[r2SCAN meta-GGA] A-La2O3, H_i-O_i, defect charge -1, at the O position coordinated by 6 lanthanum atoms at 2.73 Å (remark: such values missed their lab check, which had only other elements): initial-state La 3d binding-energy shift from the perfect crystal (mean over 4 atoms 2.8 Å from the defect's centre) = -0.15 eV, initial-state La 3d binding-energy shift from the perfect crystal (mean over 2 atoms 2.9 Å from the defect's centre) = -0.54 eV, initial-state La 3d binding-energy shift from the perfect crystal (mean over 2 atoms 5.3 Å from the defect's centre) = -0.20 eV